DFT results

formula & symmetry & system & method & isotropic ¹⁷O HFCC [MHz] & anisotropic ¹⁷O hyperfine coupling constant b (A∥ = a + 2b) [MHz] & ¹⁷O nuclear quadrupole coupling e²Qq/h [MHz] & Voronoi spin population of the atom [electrons] \\
\hline
monoclinic HfO2 & No. 14 & C-for-O substitution paired with a Sc-for-Hf substitution, charge 0, spin 1/2, on the O site with 3 Hf at a mean 2.08 Å, about C1 symmetry, nucleus: O with 3 Hf at 2.04 to 2.11 Å, 2.73 Å from the atom with the most spin & DD-PBE0 on HSE06 geometries & -12.5 & -6.24 & 1.03 & 0.040 \\